Task: estimate the SCAN result for Li2SrGeSe4 (#121) (pressurized to 1.5 GPa).
Answer: directional harmonic mean hole mass ⟨1/m_h*⟩⁻¹ 0.614 mₑ

Task: estimate the hybrid DFT (HSE06) result for hexagonal Gd2O3 (P-3m1) (+1.8% shear strain between [11-20] and [1-100]).
Answer: magnetization M 2.80 μ_B/atom